First-principles data

Crystal & Space group & Method & ⟨d⟩ from the Pt site to its 8 NNs [angstrom] \\
\hline
Ru-Pt-Ni-Al compound Ru$_4$Pt$_2$NiAl$_7$ & C2/m, No. 12 & PBEsol & 2.606 \\